| Formula | Symmetry | System | Theory | Result |
|---|---|---|---|---|
| orthorhombic CuRhRuNb | Pmmm | - | PBEsol | density of states within about 0.2 eV of the Fermi level 0.919 states/eV per atom; mean Fermi velocity 2.808 10⁵ m/s; shear modulus (Hill average) 105.8 GPa; Young's modulus (Hill average) 278.3 GPa; Drude plasma energy (mean over directions) 4.502 eV; resistivity times mean free path, ρλ (mean over directions) 9.026 10⁻¹⁶ Ω m² |
| tetragonal GaHf4Si | I422 | - | HISS | density of states within about 0.2 eV of the Fermi level 0.402 states/eV per atom |
| trigonal PtHf2Se6 | P-3m1 | lattice fixed to that of Hf2PtS6 | r²SCAN+D3(BJ) | density of states within about 0.2 eV of the Fermi level 0.089 states/eV per atom |
| tetragonal SnNi5Sb | P4/mmm | lattice fixed to that of Pt5SnSb | r²SCAN+SOC | density of states within about 0.2 eV of the Fermi level 0.750 states/eV per atom |